[PBEsol on rescaled r2SCAN geometries] orthorhombic iridium monosilicide (Pnma, orthorhombic), free-standing [100] nanowire (d = 0.95 nm), 28 atoms per unit cell, composition Ir14Si14 (remark: this method missed its lab check on elements' work functions): work function = 4.99 eV
[rev-vdW-DF2] adsorbed AlCl on the (111) surface of platinum, A = 1.29 nm² (remark: the surface itself rearranges; lies above a mixture of thinner and denser layers in rev-vdW-DF2): electron work function at a surface coverage of 11.7 nm⁻² = 4.83 eV, average Bader charge per adsorbate at a coverage of 11.7 nm⁻² = 1.32 e
[r2SCAN+rVV10] pseudomorphic Os/Pd(111), film thickness of 2 monolayers (remark: the program warned about an electronic state; the slab's magnetism may be an artefact): work function = 5.32 eV, d_min(first layer–Pd_sub) = 2.71 Å, Bader charge per atom in the first layer = 0.15 e, magnitude of the Hirshfeld spin moment per top-layer atom = 0.01 Bohr magnetons, d-band center of the top layer relative to the Fermi level = -1.90 eV
[rev-vdW-DF2] an adlayer of Cp on N-terminated ε-TaN(10-11), 1.12 nm² cell (remark: a forced packing, past saturation): electron work function at a surface coverage of 4.5 nm⁻² = 3.73 eV, average Bader charge per adsorbate at a coverage of 4.5 nm⁻² = -0.48 e
[rev-vdW-DF2//r2SCAN+rVV10] Br-covered Au(100) at a coverage of 11.9 Br atoms/nm², starting from the clean surface, cell area 1.34 nm² (remark: a rebuilt layer, which a real surface needn't reach; r2SCAN+rVV10 missed its lab check on level shifts): work function = 6.15 eV, work function change upon surface modification = 0.84 eV
[r2SCAN+rVV10] Co(0001) with one atom added on the surface, cell area 1.31 nm²: work function = 4.73 eV
[r2SCAN+rVV10] initially bare W(110), after adsorbing 1.2 F per nm², 0.85 nm² cell (remark: this method missed its lab check on level shifts): work function = 4.99 eV, work function change upon surface modification = 0.05 eV
[rev-vdW-DF2] F/Ir(111) adlayer system with atomic F, A = 1.03 nm² (remark: at best metastable in rev-vdW-DF2; a forced packing, past saturation): electron work function at a surface coverage of 21.3 nm⁻² = 8.57 eV, average Bader charge per adsorbate at a coverage of 21.3 nm⁻² = -0.43 e
[r2SCAN+rVV10] one Mn atom on free-standing graphene with a single C vacancy under 6% biaxial tensile strain, adsorption geometry, 71-atom sheet under periodic boundary conditions: work function of the face carrying the atom = 4.39 eV
[r2SCAN+rVV10] pseudomorphic Rh on Nb(100), 3 monolayers: work function = 4.20 eV, d_min(first layer–Nb_sub) = 2.67 Å, Bader charge per atom in the first layer = -0.71 e, magnitude of the Hirshfeld spin moment per top-layer atom = 0.00 Bohr magnetons, d-band center of the top layer relative to the Fermi level = -1.60 eV
[rev-vdW-DF2] an adlayer of CH3CH(CH2)CH3 on Al/Rh-terminated RhAl(110), 1.01 nm² cell (remark: a forced packing, past saturation): electron work function at a surface coverage of 6.9 nm⁻² = 4.08 eV, average Bader charge per adsorbate at a coverage of 6.9 nm⁻² = -0.49 e
[RPBE on rescaled r2SCAN geometries] tetragonal niobium phosphide (I41md, tetragonal), unsupported (112) film with a thickness of 0.44 nm, made, 4 atomic planes, top and bottom surfaces differ, upper one terminated by Nb (remark: this method missed its lab check on elements' work functions; counted from a Fermi level inside its gap): average work function of the top and bottom surfaces = 4.40 eV
[rev-vdW-DF2] layer of surface-bound CH3 on a (110) slab of tetragonal MoSi2 terminated by both Mo and Si atoms, A = 1.25 nm² (remark: the surface itself rearranges; at best metastable in rev-vdW-DF2; a forced packing, past saturation): electron work function at a surface coverage of 12.8 nm⁻² = 3.92 eV, average Bader charge per adsorbate at a coverage of 12.8 nm⁻² = -0.55 e
[r2SCAN+rVV10] clean Mo(110) surface, full inhibitor layer of HCOOH (bound by HCOOH → CHO2* + ½ H2), in-plane cell area 1.54 nm², areal density of 7.2 molecules/nm² (remark: the full layer is bonded otherwise than a lone molecule): work function = 3.23 eV
[rev-vdW-DF2] an adlayer of atomic H on Si-terminated MnP-type RhSi(011) (axes b < a < c), 1.58 nm² cell: electron work function at a surface coverage of 0.6 nm⁻² = 4.92 eV, average Bader charge per adsorbate at a coverage of 0.6 nm⁻² = -0.63 e, electron work function at a surface coverage of 7.6 nm⁻² = 5.09 eV, average Bader charge per adsorbate at a coverage of 7.6 nm⁻² = -0.36 e, electron work function at a surface coverage of 10.1 nm⁻² = 5.14 eV, average Bader charge per adsorbate at a coverage of 10.1 nm⁻² = -0.35 e
[PBEsol on rescaled r2SCAN geometries] cubic scandium trialuminide (Pm-3m, cubic), unsupported (111) film with a thickness of 1.18 nm, made, number of atomic layers N = 5 (remark: this method missed its lab check on elements' work functions): work function = 4.30 eV
[RPBE on rescaled r2SCAN geometries] cubic zirconium mononitride (Fm-3m, cubic), free-standing [110] nanowire (d = 0.81 nm), 14 atoms per unit cell, composition Zr7N7 (remark: this method missed its lab check on elements' work functions): work function = 3.34 eV
[r2SCAN+rVV10] N-covered Ni(100) at a coverage of 1.0 N atoms/nm², starting from the clean surface, cell area 0.96 nm² (remark: its electronic state is in doubt; this method missed its lab check on level shifts): work function = 5.11 eV, work function change upon surface modification = 0.05 eV
[rev-vdW-DF2] Si-terminated CoSi2(111) with an adlayer of C atoms, A = 1.12 nm² (remark: the surface itself rearranges; at best metastable in rev-vdW-DF2; may be far too high, as forms that rebuild the surface were set aside): electron work function at a surface coverage of 11.7 nm⁻² = 4.42 eV, average Bader charge per adsorbate at a coverage of 11.7 nm⁻² = -2.13 e
[rev-vdW-DF2] ethylbenzene-covered Ru(0001), 1.59 nm² cell, PhEt: ethylbenzene (remark: a forced packing, past saturation): electron work function at a surface coverage of 3.1 nm⁻² = 3.32 eV, average Bader charge per adsorbate at a coverage of 3.1 nm⁻² = -0.30 e
[r2SCAN] orthorhombic titanium disilicide (Fddd, orthorhombic), free-standing [100] nanowire (d = 0.95 nm), a shortest and c longest, Ti8Si16 per period, 24 atoms in total (remark: this method missed its lab check on elements' work functions; partly reconstructed from the ideal cut; magnetic here, unlike the bulk, perhaps spuriously): work function = 4.10 eV
[rev-vdW-DF2] adsorbed NO on the (111) surface of rhodium, A = 1.01 nm² (remark: lies above a mixture of thinner and denser layers in rev-vdW-DF2): electron work function at a surface coverage of 13.9 nm⁻² = 6.48 eV, average Bader charge per adsorbate at a coverage of 13.9 nm⁻² = -0.37 e
[r2SCAN+rVV10] pseudomorphic Pt on Rh(110), 3 monolayers (remark: the slab's magnetism may be an artefact): work function = 5.54 eV, d_min(first layer–Rh_sub) = 2.71 Å, Bader charge per atom in the first layer = -0.12 e, magnitude of the Hirshfeld spin moment per top-layer atom = 0.02 Bohr magnetons, d-band center of the top layer relative to the Fermi level = -2.27 eV
[r2SCAN] cubic nickel monoaluminide (Pm-3m, cubic), unsupported (111) film with a thickness of 0.74 nm, made, 9-atomic-layer slab, Al termination on both surfaces, ordered O overlayer adsorbed on the upper one at a coverage of 7.1 atoms/nm² (remark: this method missed its lab check on elements' work functions): average work function of the top and bottom surfaces = 3.91 eV